First-principles data

According to HSE06, Sr2CaIrO6 (Fm-3m) has a calculated E_g (direct) of 1.77 eV.
According to r2SCAN+rVV10, Yb2PI (R-3m) has an Yb 5d partial density of states at the Fermi level per eV per Yb atom of 0.034, an Yb 4f partial density of states at the Fermi level per eV per Yb atom of 1.30, a P 3p partial density of states at the Fermi level per eV per P atom of 0.033 and an I 5p partial density of states at the Fermi level per eV per I atom of 0.012.
According to r2SCAN+rVV10, Na2MgGeBr6 (R3) has a volume per atom of 27.6 A^3/atom.
According to r2SCAN, In2PuO6 (P4_2/mnm) has a Pu-projected spin moment magnitude from a calculation with spin-orbit coupling of 1.96 μB and a spin contribution to the total magnetic moment with SOC of 1.89 μB per formula unit.